Computed values

compound	system	functional	remark	result
monoclinic hafnia	Nb_{Hf}-Si_{Hf} associate, net spin 1 μB at charge +2 and 0 μB at charge +1	r²SCAN	the same atoms are lower as another defect; one charge would lose its carrier to a band; the host also self-traps holes; from an extrapolated curve; such barriers missed their lab check, and real ones can be far lower	classical hole capture barrier at charge +1 from the configuration coordinate diagram 0.30 eV; Marcus-theory energy barrier to hole capture, initial charge +1 0.32 eV
GaN (gallium(III) nitride)	Mg_{Ga}-V_{N} associate, net spin 0 μB at charge +2 and 1 μB at charge +1	r²SCAN	one charge is never the lowest (negative U); from an extrapolated curve; such barriers missed their lab check, and real ones can be far lower	classical barrier to electron trapping by the defect in charge state +2, from configuration-coordinate curves 0.40 eV